## Cu2GaAlTe4 (I-4), (102) surface
r²SCAN+rVV10 results
surface energy: 0.56 J/m2

## cubic YMgCu4(211) surface (F-43m)
r²SCAN results
surface energy: 1.51 J/m2

## K3Ca2TaO6 (C2/m), (10-1) surface
r²SCAN results
surface energy: 0.60 J/m2

## monoclinic Cu2CdSnTe3S(001) surface (Cm)
r²SCAN+rVV10 results
surface energy: 0.41 J/m2

## beta-CuB4O7(010) surface
r²SCAN+U results
surface energy: 0.67 J/m2

## orthorhombic Gd3AlO6(221) surface (Cmc21)
r²SCAN results
remark: may be polar
surface energy: 1.26 J/m2

## rhombohedral LaFe(BO3)2(10-14) surface (R-3)
r²SCAN+U results
surface energy: 0.70 J/m2

## VS2Cl2 (P-1), (10-1) surface
r²SCAN+D4 results
surface energy: 0.21 J/m2

## BaTm2Te4 (Pnma), (111) surface
r²SCAN results
surface energy: 0.58 J/m2

## rhombohedral CaTiAs2(10-14) surface (R-3m)
r²SCAN results
surface energy: 0.56 J/m2

## fcc Ir(110) surface
r²SCAN results
surface energy: 3.10 J/m2

## orthorhombic Mg8PdPt2(121) surface (Immm)
r²SCAN results
surface energy: 1.02 J/m2

## tetragonal LaMg4Cu2(221) surface (P42/mnm)
r²SCAN results
surface energy: 0.95 J/m2

## tetragonal ordered Mg0.5Zn0.5SnAs2(101) surface (I-4)
r²SCAN results
surface energy: 0.64 J/m2

## monoclinic Pd8CuAu2(51-1) surface (C2/m)
r²SCAN results
surface energy: 1.41 J/m2

## rhombohedral Sm2Co15Ga2(02-21) surface (R-3m)
r²SCAN results
surface energy: 2.02 J/m2

## Ti4VGa3 (I4/mmm), (112) surface
r²SCAN results
surface energy: 2.09 J/m2

## Sc2CoAgSn2 (Pmc21), (010) surface
r²SCAN+rVV10 results
surface energy: 1.63 J/m2

## monoclinic NdBi2TiNbO9(112) surface (P21)
r²SCAN results
surface energy: 0.97 J/m2

## rhombohedral AgSnTe2(01-12) surface (R-3m)
r²SCAN+rVV10 results
remark: perhaps lowered by a distortion
surface energy: 0.59 J/m2

## orthorhombic Rb2CrO4(013) surface (Pnma), non-spin-polarized
r²SCAN+rVV10 results
surface energy: 0.41 J/m2

## TiNbB2 (Amm2), (001) surface
r²SCAN results
surface energy: 2.73 J/m2

## orthorhombic NbVCo(100) surface (Amm2)
r²SCAN results
surface energy: 2.72 J/m2

## TmCuMo2O8 (P2/c), (011) surface
r²SCAN results
surface energy: 0.46 J/m2

## Li3Ba2TaN4 (C2/c), (11-1) surface
r²SCAN results
remark: perhaps lowered by a distortion
surface energy: 0.80 J/m2

## tetragonal Th2Tl(001) surface (I4/mcm)
GGA-PBEsol results
surface energy: 1.23 J/m2

## orthorhombic Ta4Nb8O28ClF3(010) surface (Cmmm)
r²SCAN results
surface energy: 0.50 J/m2

## monoclinic Cs24Pr7LuO24(31-2) surface (Cm)
r²SCAN results
surface energy: 0.23 J/m2

## orthorhombic RbNa2Bi(101) surface (Pmmn)
r²SCAN+rVV10 results
surface energy: 0.32 J/m2

## triclinic Zn3Al2Te6(100) surface (P1)
r²SCAN+rVV10 results
surface energy: 0.49 J/m2

## tetragonal ordered InSb0.5P0.5(110) surface (I-42d)
r²SCAN results
surface energy: 0.55 J/m2

## Fe3Ni2 (I4/mmm), (103) surface
r²SCAN results
surface energy: 2.50 J/m2